Relaxed structures from a DFT study of a Si vacancy near the interface of Si2N2O on Si(001)

They can include metastable forms and reference structures, such as a clean host or a free molecule. Learned potentials proposed many of the starting structures, and made any amorphous part.

A periodic cell (H8N50O25Si160, charge -2), relaxed in r2SCAN:
243
Lattice="11.5491 0 0 0 11.5491 0 -0.0578 0.2343 28.0609" pbc="T T T"
O 7.367 7.498 0.104
N 11.343 0.223 0.157
N 3.516 3.322 0.343
Si 9.511 3.909 0.721
Si 6.548 11.482 0.653
Si 1.392 0.331 0.894
Si 5.108 3.69 0.929
Si 5.895 7.641 0.86
Si 1.38 7.768 0.9
Si 9.715 0.098 0.975
Si 10.488 7.809 1.001
Si 2.091 4.014 1.131
Si 5.811 1.804 2.115
Si 9.626 5.871 2.088
Si 5.958 9.652 2.098
Si 1.898 9.807 2.051
Si 5.579 5.716 2.187
Si 9.532 2.062 2.255
Si 9.761 9.68 2.258
Si 1.673 2.087 2.416
Si 1.924 5.975 2.363
Si 3.893 9.761 3.395
Si 3.8 1.926 3.51
Si 7.638 5.821 3.454
Si 7.624 1.993 3.598
Si 11.475 5.783 3.613
Si 7.78 9.627 3.572
Si 0.089 9.754 3.634
Si 3.82 5.933 3.704
Si 11.363 2.053 3.757
Si 3.813 0.049 4.908
Si 3.811 3.894 4.909
Si 7.656 3.945 4.914
Si 7.666 7.715 4.924
Si 11.522 7.773 4.944
Si 3.848 7.898 4.942
Si 7.685 11.587 4.924
Si 11.501 0.085 5.033
Si 11.463 3.959 5.077
Si 1.91 0.08 6.328
Si 5.744 0.07 6.28
Si 1.901 3.916 6.329
Si 5.729 3.949 6.282
Si 1.904 7.795 6.317
Si 5.755 7.813 6.326
Si 9.581 7.763 6.32
Si 9.559 0.055 6.355
Si 9.522 3.95 6.368
Si 5.739 2.017 7.641
Si 1.893 2 7.697
Si 9.552 2.001 7.695
Si 1.894 5.852 7.692
Si 5.713 5.857 7.676
Si 9.55 5.861 7.726
Si 1.872 9.713 7.703
Si 5.741 9.736 7.695
Si 9.549 9.689 7.715
Si 3.826 2.032 9.033
Si 11.49 1.997 9.041
Si 7.631 2.014 9.055
Si 3.806 5.841 9.069
Si 11.488 5.844 9.066
Si 7.621 5.855 9.084
Si 3.81 9.733 9.062
Si 7.632 9.738 9.097
Si 11.491 9.71 9.069
Si 3.813 0.141 10.419
Si 11.477 0.096 10.438
Si 11.478 3.899 10.433
Si 3.807 7.784 10.394
Si 7.606 7.792 10.423
Si 11.478 7.782 10.429
Si 7.621 0.132 10.465
Si 3.795 3.914 10.46
Si 7.626 3.91 10.459
Si 1.887 7.795 11.744
Si 5.696 0.146 11.849
Si 9.55 0.108 11.824
Si 1.879 0.171 11.769
Si 1.84 3.919 11.811
Si 9.559 3.875 11.831
Si 5.699 7.774 11.797
Si 9.523 7.818 11.777
Si 5.71 3.884 11.854
Si 1.9 9.762 13.029
Si 1.908 5.878 13.121
Si 9.559 5.866 13.082
Si 5.636 9.72 13.108
Si 5.734 5.831 13.158
Si 9.435 9.739 13.182
Si 1.84 2.038 13.258
Si 5.675 2.023 13.348
Si 9.556 1.961 13.298
Si 11.504 9.82 14.298
Si 11.489 5.98 14.403
Si 3.825 5.84 14.531
Si 7.684 5.831 14.487
Si 3.739 9.785 14.475
Si 7.446 9.686 14.572
Si 7.643 1.887 14.73
Si 3.693 1.979 14.729
Si 11.487 2.023 14.713
Si -0.016 7.981 15.677
Si 3.854 7.818 15.766
Si 7.833 3.951 15.904
Si 0.02 4.171 15.864
Si 7.493 7.716 15.856
Si 11.436 11.47 15.947
Si 3.901 11.543 16.025
Si 3.815 4.01 16.067
Si 7.329 11.464 16.173
Si 9.55 8.202 16.891
Si 1.9 7.849 17.051
Si 5.921 3.7 17.205
Si 1.868 11.109 17.182
Si 9.395 11.117 17.181
Si 9.762 4.429 17.329
Si 1.84 4.613 17.328
Si 5.63 8.205 17.256
N 1.935 9.438 17.941
O 9.516 1.025 18.016
N 1.726 6.274 18.016
N 9.2 9.566 18.076
N 6.127 2.186 18.182
H 10.101 3.364 18.293
Si 6.326 0.449 18.394
O 1.56 3.474 18.509
Si 9.819 6.581 18.458
O 5.239 7.13 18.503
N 1.976 0.634 18.572
N 6.355 4.643 18.649
N 8.321 7.128 19.131
N 5.009 11.136 19.266
Si 1.787 2.151 19.414
Si 3.466 0.313 19.52
Si 8.936 1.435 19.452
Si 6.679 3.184 19.469
Si 5.54 5.891 19.465
Si 8.376 8.831 19.461
N 11.093 7.079 19.62
Si 1.773 9.453 19.641
N 7.571 0.443 19.743
Si 1.172 6.547 19.656
N 8.291 2.98 19.938
N 3.44 1.987 19.958
N 4.158 5.047 20.034
H 7.986 6.653 19.962
O 6.909 9.349 19.968
O 0.223 9.695 20.098
N 2.181 7.892 20.302
O 10.152 1.116 20.479
N 2.746 10.607 20.537
Si 5.536 10.004 20.59
Si 4.165 3.346 20.672
Si 10.938 8.426 20.705
O 5.763 3.031 20.827
N 1.376 5.3 20.775
N 0.84 2.459 20.929
O 6.317 6.405 20.867
N 9.319 8.81 20.929
Si 3.037 5.42 21.244
N 4.788 8.575 21.375
Si 7.493 0.327 21.47
Si 10.882 2.035 21.586
Si 8.464 3.246 21.641
O 10.078 3.464 21.784
Si 1.358 3.88 21.761
Si 3.142 8.105 21.756
N 5.976 11.184 21.831
N 3.071 3.819 21.875
H 7.738 4.427 22.09
Si 5.952 7.445 22.082
O 0.034 8.157 22.18
Si 2.496 10.78 22.205
N 8.657 10.962 22.312
N 8.037 1.751 22.431
Si 8.715 9.284 22.445
N 3.101 6.561 22.496
N 7.225 8.435 22.743
O 1.125 11.432 22.734
O 3.626 11.708 22.817
N 2.625 9.247 22.917
Si 5.179 0.32 23.161
N 10.761 1.374 23.201
H 6.052 2.558 23.341
Si 9.119 0.697 23.359
N 5.191 2.031 23.362
N 0.822 4.256 23.426
N 5.407 6.396 23.475
Si 11.13 8.071 23.726
H 6.903 8.691 23.676
Si 0.832 1.038 23.847
O 7.969 6.041 23.885
N 10.549 6.502 23.95
N 9.774 9.142 23.886
N 2.204 2.102 23.953
Si 3.8 5.964 23.981
Si 3.883 2.584 24.269
N 3.51 4.298 24.433
Si 11.341 5.101 24.418
Si 1.902 3.654 24.649
Si 6.542 5.961 24.618
Si 2.236 9.351 24.571
Si 9.234 5.937 24.838
N 0.919 8.216 24.819
N 5.51 11.352 24.758
H 1.823 10.689 24.864
N 8.549 11.566 24.888
N 9.9 4.349 25.022
H 5.344 10.398 25.05
O 6.55 4.463 25.237
Si 9.231 10.033 25.254
O 0.58 0.666 25.419
N 3.231 6.773 25.408
O 3.486 9.294 25.685
O 6.458 7.101 25.79
N 4.138 2.041 25.943
N 0.684 5.543 25.879
Si 1.534 6.989 25.865
Si 5.45 0.958 26.026
N 6.887 1.951 26.13
O 8.1 9.179 26.078
Si 8.281 0.974 26.349
N 9.819 1.733 26.321
N 1.642 3.231 26.324
O 8.939 6.678 26.259
O 10.42 10.477 26.285
Si 9.785 3.426 26.447
Si 10.999 0.463 26.525
Si 6.893 3.612 26.599
Si 7.723 7.704 26.608
Si 3.571 7.958 26.625
Si 2.958 2.419 27.125
Si 0.815 4.419 27.249
N 8.39 3.876 27.362
N 2.01 7.694 27.379
O 5.475 11.64 27.421
O 5.808 4.215 27.595
N 10.807 3.98 27.701
O 4.732 8.049 27.714
H 10.018 8.197 27.654
O 2.418 1.007 27.788
N 8.156 0.284 27.992

A periodic cell (H8N50O25Si160, charge -2), relaxed in r2SCAN:
243
Lattice="11.5491 0 0 0 11.5491 0 -0.0578 0.2343 28.0609" pbc="T T T"
O 7.353 7.479 0.094
N 11.329 0.231 0.16
N 3.505 3.337 0.343
Si 9.5 3.913 0.717
Si 6.542 11.493 0.672
Si 1.382 0.34 0.896
Si 5.101 3.7 0.926
Si 5.889 7.636 0.86
Si 1.368 7.771 0.898
Si 9.704 0.107 0.983
Si 10.479 7.819 0.998
Si 2.077 4.028 1.125
Si 1.901 9.817 2.039
Si 5.822 1.825 2.122
Si 9.626 5.879 2.085
Si 5.964 9.655 2.098
Si 5.585 5.721 2.191
Si 9.531 2.075 2.259
Si 9.762 9.691 2.26
Si 1.671 2.102 2.415
Si 1.923 5.987 2.361
Si 3.901 9.781 3.385
Si 3.807 1.946 3.502
Si 7.647 5.838 3.459
Si 7.633 2.023 3.613
Si 11.478 5.801 3.611
Si 7.787 9.646 3.578
Si 0.099 9.774 3.626
Si 3.826 5.953 3.696
Si 11.365 2.076 3.76
Si 3.831 0.071 4.899
Si 7.703 0.061 4.93
Si 3.834 3.915 4.893
Si 7.68 3.976 4.932
Si 7.685 7.736 4.928
Si -0.009 7.797 4.934
Si 3.868 7.923 4.925
Si 11.517 0.105 5.029
Si 11.478 3.984 5.079
Si 1.932 0.107 6.317
Si 5.759 0.096 6.277
Si 1.933 3.94 6.307
Si 5.743 3.981 6.283
Si 1.931 7.826 6.295
Si 5.769 7.842 6.317
Si 9.608 7.797 6.317
Si 9.585 0.085 6.361
Si 9.551 3.996 6.391
Si 5.762 2.046 7.636
Si 1.932 2.034 7.679
Si 9.587 2.036 7.701
Si 1.95 5.882 7.654
Si 5.733 5.895 7.674
Si 9.597 5.922 7.748
Si 1.909 9.738 7.687
Si 9.583 9.716 7.721
Si 5.761 9.762 7.692
Si -0.006 2.042 9.031
Si 7.656 2.046 9.046
Si 3.853 2.061 9.032
Si 0.036 5.899 9.047
Si 3.829 5.895 9.074
Si 7.64 5.915 9.077
Si -0.007 9.741 9.059
Si 3.836 9.767 9.065
Si 7.657 9.768 9.088
Si 0.01 0.134 10.411
Si 3.845 0.172 10.424
Si 7.641 0.159 10.449
Si 0.005 3.963 10.407
Si 3.826 3.96 10.44
Si 7.659 3.961 10.425
Si 0.074 7.822 10.431
Si 3.838 7.835 10.42
Si 7.605 7.844 10.441
Si 9.615 0.133 11.738
Si 9.619 7.771 11.653
Si 1.929 0.214 11.799
Si 5.726 0.156 11.85
Si 5.745 3.945 11.815
Si 9.616 3.92 11.764
Si 1.892 3.979 11.823
Si 5.69 7.893 11.862
Si 1.995 7.95 11.874
Si 9.614 9.683 12.966
Si 1.95 5.95 13.13
Si 5.738 5.888 13.135
Si 9.581 5.882 13.055
Si 9.652 2.006 13.186
Si 1.933 2.092 13.262
Si 5.676 2.077 13.272
Si 5.517 9.827 13.259
Si 2.084 9.947 13.26
Si 7.638 9.558 14.185
Si -0.002 9.859 14.271
Si 11.502 6.007 14.38
Si 7.713 1.934 14.52
Si 7.688 5.784 14.465
Si 3.855 5.908 14.546
Si 3.777 1.867 14.734
Si -0.016 2.047 14.668
Si 3.686 10.355 15.204
Si 7.644 11.354 15.609
Si 7.608 7.751 15.72
Si 3.786 7.943 15.733
Si 0.005 8.007 15.651
Si 0.005 4.185 15.824
Si 7.82 3.882 15.889
Si 11.428 11.497 15.937
Si 3.81 3.993 16.006
Si 5.745 10.61 16.747
Si 9.578 8.212 16.886
Si 1.888 7.798 17.069
Si 5.672 8.132 17.076
Si 1.893 10.945 17.075
Si 9.367 11.105 17.145
Si 5.876 3.648 17.186
Si 9.743 4.405 17.298
Si 1.827 4.601 17.276
O 9.307 1.007 17.974
N 1.686 6.242 18.019
N 1.875 9.367 17.972
N 9.129 9.573 18.054
N 6.074 2.146 18.214
H 10.086 3.348 18.275
N 2.087 0.586 18.411
O 1.521 3.444 18.439
Si 9.779 6.558 18.429
O 5.348 7.223 18.461
Si 6.132 0.421 18.604
N 6.302 4.639 18.618
N 8.273 7.124 19.074
Si 1.772 2.115 19.306
Si 8.834 1.413 19.447
Si 5.512 5.922 19.42
Si 6.627 3.195 19.467
Si 8.316 8.819 19.452
Si 3.349 0.27 19.618
N 11.026 7.008 19.635
N 4.879 11.129 19.559
Si 1.117 6.507 19.654
Si 1.646 9.414 19.657
N 7.48 0.427 19.814
N 3.38 1.975 19.938
N 8.231 2.968 19.937
H 7.93 6.641 19.898
N 4.114 5.083 20.001
O 6.839 9.333 19.951
O 0.079 9.629 20.044
N 2.103 7.869 20.329
O 10.095 1.1 20.425
Si 4.11 3.345 20.632
N 2.506 10.615 20.559
Si 10.852 8.359 20.707
Si 5.519 9.965 20.717
O 5.702 3.046 20.819
N 1.336 5.261 20.763
O 6.279 6.413 20.842
N 0.811 2.411 20.864
N 9.234 8.743 20.936
Si 2.994 5.411 21.234
N 4.73 8.546 21.42
Si 7.482 0.297 21.535
Si 10.852 2.005 21.535
Si 8.438 3.224 21.639
O 10.055 3.439 21.74
Si 1.331 3.828 21.725
Si 3.074 8.08 21.78
N 3.045 3.807 21.853
N 6.019 11.099 21.964
H 7.718 4.404 22.1
Si 5.912 7.414 22.09
O -0.018 8.153 22.178
Si 2.42 10.748 22.233
N 8.694 10.941 22.315
N 8.026 1.734 22.45
N 3.049 6.533 22.505
Si 8.681 9.259 22.461
N 7.17 8.437 22.745
O 3.607 11.682 22.724
O 1.073 11.382 22.819
N 2.585 9.225 22.949
Si 5.133 0.286 23.197
N 10.748 1.379 23.177
Si 9.124 0.686 23.369
N 5.166 1.998 23.373
H 6.037 2.51 23.352
N 0.791 4.209 23.403
N 5.377 6.363 23.467
H 6.78 8.786 23.621
Si 11.1 8.051 23.731
Si 0.802 1.044 23.861
O 7.945 6.034 23.87
N 10.53 6.475 23.927
N 9.737 9.107 23.904
N 2.195 2.079 23.95
Si 3.77 5.941 23.978
Si 3.868 2.574 24.279
N 3.484 4.28 24.419
Si 11.316 5.069 24.392
Si 1.878 3.637 24.637
Si 6.521 5.948 24.61
Si 2.202 9.336 24.605
Si 9.213 5.923 24.822
N 0.883 8.198 24.829
N 5.41 11.333 24.805
H 1.8 10.674 24.923
N 8.524 11.554 24.888
N 9.871 4.331 25.008
H 5.221 10.389 25.116
O 6.537 4.45 25.228
Si 9.207 10.021 25.263
O 0.553 0.681 25.429
N 3.209 6.751 25.406
O 3.465 9.266 25.702
N 0.665 5.517 25.849
O 6.436 7.091 25.777
Si 1.51 6.965 25.86
N 4.125 2.058 25.957
Si 5.418 0.958 26.054
N 6.864 1.941 26.132
O 8.074 9.178 26.092
O 8.923 6.675 26.238
N 9.794 1.727 26.316
N 1.628 3.223 26.319
O 10.402 10.475 26.284
Si 8.259 0.967 26.352
Si 9.762 3.42 26.441
Si 10.975 0.462 26.534
Si 6.875 3.606 26.597
Si 7.702 7.694 26.597
Si 3.551 7.925 26.634
Si 2.944 2.43 27.133
Si 0.798 4.411 27.237
N 8.371 3.873 27.36
N 1.987 7.664 27.378
O 5.45 11.656 27.455
O 5.79 4.223 27.585
H 10.009 8.199 27.649
N 10.789 3.977 27.688
O 4.713 8.024 27.722
O 2.409 1.016 27.791
N 8.143 0.289 27.999

A periodic cell (H8N50O25Si160, charge -2), relaxed in r2SCAN:
243
Lattice="11.5491 0 0 0 11.5491 0 -0.0578 0.2343 28.0609" pbc="T T T"
N 11.352 0.233 0.141
O 7.374 7.498 0.108
N 3.519 3.351 0.347
Si 6.552 11.491 0.643
Si 9.512 3.906 0.708
Si 5.89 7.669 0.837
Si 1.395 0.351 0.891
Si 5.116 3.707 0.924
Si 1.387 7.802 0.874
Si 9.725 0.107 0.968
Si 10.489 7.825 0.996
Si 2.091 4.035 1.135
Si 5.801 1.814 2.109
Si 9.618 5.88 2.072
Si 5.951 9.67 2.095
Si 1.889 9.829 2.055
Si 5.566 5.742 2.171
Si 9.527 2.067 2.252
Si 1.911 6.005 2.35
Si 9.757 9.693 2.259
Si 1.665 2.106 2.416
Si 7.625 5.839 3.444
Si 3.882 9.777 3.397
Si 3.789 1.942 3.51
Si 7.614 2.004 3.594
Si 11.459 5.805 3.605
Si 7.77 9.645 3.575
Si 0.078 9.769 3.642
Si 3.805 5.951 3.695
Si 11.351 2.064 3.755
Si 3.789 0.068 4.915
Si 7.661 0.054 4.933
Si 3.789 3.913 4.907
Si 7.635 3.96 4.912
Si 7.645 7.729 4.926
Si 3.826 7.913 4.945
Si 11.474 0.1 5.042
Si 11.495 7.787 4.953
Si 11.441 3.975 5.07
Si 1.879 0.099 6.34
Si 5.716 0.089 6.29
Si 1.874 3.935 6.327
Si 5.705 3.965 6.283
Si 1.878 7.806 6.321
Si 5.729 7.826 6.327
Si 9.552 7.776 6.334
Si 9.531 0.071 6.37
Si 9.501 3.965 6.372
Si 1.851 2.027 7.708
Si 5.7 2.037 7.654
Si 9.509 2.018 7.712
Si 1.857 5.862 7.693
Si 5.679 5.873 7.677
Si 9.518 5.872 7.741
Si 1.834 9.725 7.708
Si 5.703 9.748 7.699
Si 9.508 9.703 7.733
Si 3.78 2.051 9.048
Si 7.582 2.027 9.082
Si 11.444 2.025 9.062
Si 3.766 5.848 9.07
Si 7.577 5.849 9.094
Si 11.458 5.865 9.089
Si 3.77 9.744 9.067
Si 7.582 9.748 9.115
Si 11.455 9.725 9.086
Si 3.759 0.151 10.426
Si 3.768 7.792 10.394
Si 7.578 7.788 10.425
Si 7.551 0.139 10.493
Si 11.436 0.117 10.45
Si 3.732 3.933 10.478
Si 7.533 3.92 10.501
Si 11.395 3.929 10.465
Si 11.461 7.802 10.46
Si 9.499 0.134 11.819
Si 1.835 0.211 11.79
Si 1.769 3.946 11.82
Si 5.66 7.735 11.778
Si 1.881 7.835 11.79
Si 9.496 7.827 11.787
Si 5.615 0.139 11.884
Si 5.608 3.833 11.916
Si 9.458 3.919 11.872
Si 1.82 5.894 13.139
Si 5.631 9.666 13.078
Si 1.898 9.823 13.085
Si 5.643 5.815 13.177
Si 9.482 5.917 13.153
Si 9.467 9.756 13.161
Si 9.402 1.982 13.291
Si 1.723 2.081 13.276
Si 5.457 1.955 13.457
Si 11.502 9.868 14.325
Si 3.72 5.721 14.542
Si 7.569 5.849 14.538
Si 11.43 6.041 14.468
Si 3.786 9.661 14.499
Si 7.475 9.731 14.503
Si 7.487 1.867 14.73
Si 11.335 2.08 14.66
Si 3.405 1.896 14.934
Si 3.642 7.691 15.745
Si 7.476 7.807 15.843
Si -0.033 8.064 15.758
Si 7.757 3.933 15.9
Si 11.503 4.178 15.861
Si 11.434 11.574 15.902
Si 3.721 3.96 16.134
Si 7.116 11.457 16.181
Si 4.749 10.457 16.526
Si 2.058 0.505 16.844
Si 9.522 8.23 16.929
Si 5.457 8.118 17.101
Si 5.88 3.679 17.235
Si 9.321 11.139 17.192
Si 9.691 4.423 17.308
Si 1.8 7.825 17.259
Si 1.758 4.596 17.359
N 3.451 11.179 17.437
O 9.424 1.046 18.013
N 1.64 6.211 18.05
N 9.142 9.588 18.083
N 6.167 2.2 18.234
H 10.029 3.357 18.27
N 1.624 0.87 18.466
Si 9.776 6.552 18.465
O 5.242 7.237 18.505
Si 6.4 0.494 18.605
O 1.436 3.609 18.624
N 6.336 4.687 18.635
Si 3.392 0.225 19.132
N 8.286 7.131 19.124
Si 1.717 2.23 19.439
Si 5.496 5.933 19.443
Si 1.774 9.235 19.416
N 5.088 11.2 19.407
Si 8.964 1.491 19.488
Si 6.696 3.251 19.497
Si 8.366 8.829 19.477
Si 1.128 6.445 19.708
N 11.034 6.947 19.668
N 3.412 1.966 19.772
O 0.207 9.524 19.842
N 7.644 0.478 19.853
H 7.932 6.655 19.948
O 6.906 9.352 19.943
N 8.298 3.03 19.99
N 4.113 5.065 19.963
N 2.636 10.545 20.234
N 2.187 7.783 20.299
O 10.201 1.174 20.473
Si 4.132 3.297 20.561
Si 5.579 10.039 20.639
Si 10.928 8.371 20.653
O 5.735 3.062 20.811
O 6.276 6.416 20.85
N 1.368 5.279 20.876
N 9.33 8.809 20.917
N 0.864 2.464 21.001
Si 3.056 5.403 21.242
N 4.799 8.594 21.378
Si 7.563 0.327 21.56
Si 10.903 2.058 21.627
Si 8.479 3.255 21.703
Si 3.153 8.084 21.722
O 10.089 3.48 21.842
N 3.121 3.782 21.838
Si 1.403 3.856 21.823
Si 2.473 10.787 21.941
N 6.089 11.129 21.922
Si 5.956 7.456 22.084
O 0.04 8.196 22.134
H 7.722 4.413 22.16
N 8.765 10.963 22.332
Si 8.753 9.281 22.449
N 8.087 1.753 22.495
N 3.144 6.551 22.496
O 3.662 11.716 22.466
O 1.162 11.467 22.609
N 7.25 8.441 22.725
N 2.6 9.295 22.779
Si 5.132 0.305 23.107
N 10.809 1.368 23.228
H 6.092 2.498 23.312
Si 9.182 0.692 23.404
N 5.21 2.007 23.355
N 0.863 4.228 23.474
N 5.437 6.404 23.483
H 6.906 8.732 23.641
Si 11.162 8.063 23.689
Si 0.896 0.996 23.815
O 8 6.048 23.886
N 10.591 6.49 23.924
N 9.797 9.111 23.894
N 2.269 2.061 23.957
Si 3.83 5.959 23.986
Si 3.938 2.592 24.272
N 3.538 4.288 24.419
Si 11.381 5.102 24.441
Si 2.264 9.376 24.448
Si 6.573 5.954 24.618
Si 1.944 3.609 24.659
N 0.976 8.22 24.745
N 5.349 11.348 24.73
Si 9.272 5.942 24.829
H 1.88 10.72 24.761
N 8.553 11.534 24.897
N 9.932 4.353 25.022
H 5.178 10.397 25.033
O 6.57 4.447 25.219
Si 9.252 10.008 25.26
O 0.614 0.637 25.396
N 3.253 6.752 25.42
O 3.514 9.277 25.563
O 6.486 7.072 25.806
N 0.676 5.59 25.913
Si 1.556 7.016 25.851
Si 5.439 0.947 26.008
N 4.168 2.078 25.963
N 6.894 1.926 26.105
O 8.119 9.165 26.086
Si 8.293 0.961 26.345
N 9.835 1.72 26.289
N 1.653 3.246 26.327
O 8.976 6.677 26.255
O 10.45 10.464 26.275
Si 9.802 3.414 26.436
Si 11.024 0.455 26.504
Si 6.9 3.589 26.581
Si 7.748 7.689 26.616
Si 3.59 7.992 26.581
Si 2.976 2.442 27.134
N 8.399 3.852 27.343
Si 0.819 4.438 27.251
N 2.026 7.769 27.347
O 5.494 11.621 27.398
O 5.823 4.197 27.586
N 10.816 3.966 27.698
O 4.753 8.115 27.669
H 10.005 8.227 27.655
O 2.432 1.029 27.792
N 8.166 0.29 27.989

A periodic cell (H8N50O25Si160, charge -1, net moment 1 μB), relaxed in r2SCAN:
243
Lattice="11.5491 0 0 0 11.5491 0 -0.0578 0.2343 28.0609" pbc="T T T"
O 7.346 7.482 0.095
N 11.322 0.232 0.159
N 3.5 3.331 0.347
Si 9.491 3.914 0.721
Si 6.535 11.491 0.667
Si 1.377 0.337 0.891
Si 5.097 3.7 0.923
Si 5.886 7.634 0.866
Si 1.364 7.77 0.907
Si 9.697 0.106 0.98
Si 10.477 7.815 0.996
Si 2.075 4.026 1.131
Si 1.901 9.816 2.037
Si 5.822 1.822 2.114
Si 9.628 5.877 2.085
Si 5.964 9.654 2.096
Si 5.59 5.715 2.192
Si 9.53 2.071 2.256
Si 9.761 9.688 2.255
Si 1.673 2.095 2.412
Si 1.928 5.985 2.364
Si 3.903 9.778 3.38
Si 3.812 1.94 3.494
Si 7.653 5.832 3.459
Si 7.634 2.015 3.607
Si 11.482 5.795 3.608
Si 7.789 9.641 3.572
Si 0.1 9.771 3.619
Si 3.832 5.948 3.695
Si 11.367 2.066 3.752
Si 3.841 0.067 4.892
Si 7.711 0.055 4.923
Si 3.846 3.907 4.885
Si 7.692 3.967 4.926
Si 7.694 7.732 4.922
Si -0.001 7.793 4.924
Si 3.877 7.92 4.919
Si 11.526 0.098 5.021
Si 11.489 3.973 5.068
Si 1.942 0.1 6.307
Si 5.77 0.09 6.268
Si 1.944 3.928 6.294
Si 5.756 3.972 6.272
Si 1.94 7.819 6.284
Si 5.78 7.836 6.309
Si 9.62 7.791 6.307
Si 9.595 0.077 6.351
Si 9.567 3.98 6.379
Si 5.78 2.039 7.627
Si 1.964 5.869 7.634
Si 1.948 2.025 7.668
Si 9.608 2.023 7.693
Si 5.751 5.886 7.66
Si 9.62 5.908 7.725
Si 1.923 9.732 7.675
Si 9.6 9.711 7.711
Si 5.779 9.756 7.68
Si 0.015 2.032 9.023
Si 7.677 2.039 9.034
Si 3.87 2.057 9.017
Si 0.054 5.881 9.028
Si 3.842 5.872 9.048
Si 7.67 5.892 9.049
Si 0.011 9.736 9.05
Si 3.853 9.759 9.048
Si 7.676 9.761 9.075
Si 0.036 0.126 10.408
Si 3.867 0.165 10.403
Si 7.673 0.152 10.438
Si 3.838 3.949 10.43
Si 0.018 3.952 10.397
Si 7.679 3.95 10.413
Si 0.093 7.807 10.405
Si 3.857 7.813 10.382
Si 7.66 7.819 10.401
Si 9.655 7.761 11.647
Si 9.645 0.135 11.736
Si 1.965 0.23 11.792
Si 5.751 0.176 11.824
Si 5.762 3.915 11.795
Si 9.632 3.916 11.756
Si 1.902 3.961 11.812
Si 5.739 7.796 11.779
Si 2.018 7.912 11.836
Si 9.707 9.683 12.953
Si 5.76 5.846 13.127
Si 1.955 5.93 13.118
Si 9.6 5.877 13.052
Si 5.715 9.747 13.095
Si 9.662 2.008 13.184
Si 2.134 9.92 13.195
Si 1.961 2.093 13.281
Si 5.666 2.074 13.284
Si 7.749 9.545 14.201
Si 0.081 9.855 14.292
Si 11.516 6.005 14.383
Si 7.715 1.944 14.509
Si 3.861 5.84 14.521
Si 7.705 5.77 14.459
Si -0.008 2.068 14.666
Si 3.783 1.877 14.777
Si 4.026 9.984 14.784
Si 7.613 11.363 15.586
Si 7.622 7.733 15.72
Si 3.806 7.831 15.74
Si 0.004 8.004 15.659
Si 0.004 4.196 15.841
Si 7.817 3.88 15.896
Si 11.368 11.517 15.914
Si 3.792 3.993 16.015
Si 5.701 10.576 16.679
Si 9.578 8.213 16.896
Si 1.868 7.834 17.08
Si 5.675 8.101 17.072
Si 9.315 11.104 17.147
Si 5.857 3.664 17.177
Si 1.7 11.033 17.245
Si 9.736 4.408 17.308
Si 1.819 4.621 17.3
O 9.299 1.004 17.97
N 1.688 6.276 18.028
N 1.845 9.404 17.997
N 9.105 9.575 18.051
N 6.04 2.153 18.194
H 10.085 3.35 18.281
Si 9.77 6.562 18.442
O 1.501 3.479 18.47
O 5.339 7.223 18.463
Si 6.075 0.438 18.587
N 1.924 0.616 18.557
N 6.28 4.644 18.613
N 8.257 7.129 19.068
Si 8.81 1.42 19.44
Si 1.712 2.169 19.382
Si 5.498 5.923 19.43
Si 6.6 3.195 19.456
Si 8.29 8.821 19.457
N 4.824 11.147 19.533
N 11.012 7.02 19.642
Si 3.293 0.296 19.668
Si 1.105 6.525 19.669
Si 1.63 9.42 19.697
N 7.444 0.43 19.783
N 8.204 2.972 19.923
H 7.907 6.643 19.888
O 6.803 9.349 19.916
N 3.345 2 19.95
N 4.099 5.094 20.011
O 0.059 9.638 20.056
N 2.09 7.879 20.345
O 10.074 1.125 20.421
Si 4.091 3.362 20.647
N 2.504 10.604 20.599
Si 10.829 8.368 20.72
Si 5.481 9.973 20.7
O 5.682 3.045 20.808
N 1.322 5.28 20.776
O 6.271 6.423 20.841
N 0.774 2.452 20.904
N 9.207 8.748 20.937
Si 2.98 5.428 21.245
N 4.712 8.55 21.413
Si 7.45 0.3 21.516
Si 10.809 2.032 21.551
Si 8.393 3.234 21.631
O 10.006 3.461 21.748
Si 1.309 3.862 21.762
Si 3.062 8.092 21.801
N 3.027 3.826 21.864
N 5.981 11.113 21.938
H 7.659 4.408 22.083
Si 5.895 7.42 22.094
O -0.037 8.166 22.186
Si 2.403 10.751 22.271
N 8.661 10.949 22.303
N 7.993 1.736 22.431
N 3.034 6.544 22.517
Si 8.658 9.268 22.465
N 7.144 8.454 22.741
O 3.583 11.702 22.742
O 1.048 11.389 22.831
N 2.581 9.23 22.978
Si 5.117 0.3 23.193
N 10.715 1.39 23.179
Si 9.091 0.692 23.364
N 5.144 2.012 23.362
H 6.018 2.52 23.372
N 0.775 4.232 23.422
N 5.362 6.367 23.465
H 6.743 8.819 23.607
Si 11.083 8.066 23.744
Si 0.777 1.06 23.864
N 2.169 2.097 23.948
O 7.932 6.048 23.862
N 10.516 6.489 23.939
N 9.717 9.121 23.902
Si 3.757 5.949 23.989
Si 3.847 2.58 24.279
N 3.47 4.288 24.429
Si 11.3 5.088 24.413
Si 6.51 5.958 24.609
Si 2.19 9.345 24.634
Si 1.863 3.651 24.654
Si 9.194 5.933 24.822
N 0.865 8.211 24.846
N 5.41 11.342 24.795
H 1.79 10.687 24.936
N 8.503 11.563 24.883
N 9.855 4.343 25.015
H 5.231 10.395 25.104
O 6.535 4.459 25.225
Si 9.187 10.032 25.264
O 0.538 0.694 25.43
N 3.196 6.765 25.409
O 3.453 9.279 25.728
O 6.419 7.102 25.774
N 0.656 5.523 25.863
Si 1.498 6.974 25.871
N 4.11 2.056 25.951
Si 5.408 0.962 26.051
N 6.851 1.949 26.131
O 8.057 9.188 26.093
O 8.903 6.682 26.238
N 9.78 1.734 26.315
N 1.617 3.227 26.329
O 10.385 10.486 26.28
Si 8.246 0.976 26.352
Si 9.749 3.427 26.446
Si 10.961 0.471 26.535
Si 6.865 3.614 26.597
Si 7.685 7.703 26.597
Si 3.543 7.929 26.647
Si 2.935 2.428 27.134
Si 0.788 4.413 27.25
N 8.359 3.876 27.367
N 1.979 7.665 27.388
O 5.443 11.655 27.449
O 5.774 4.232 27.577
H 10.012 8.192 27.646
N 10.778 3.979 27.692
O 4.703 8.017 27.735
O 2.402 1.011 27.786
N 8.136 0.291 27.995
